Calculated properties

CaAl₂ in I4/mmm, lattice fixed to that of CaMg₂ by DFT-LDA => D(E) averaged from about 0.2 eV below to about 0.2 eV above E_F 0.479 states/eV per atom
WMoGe2Si2 in Cm by SCAN => D(E) averaged from about 0.2 eV below to about 0.2 eV above E_F 0.085 states/eV per atom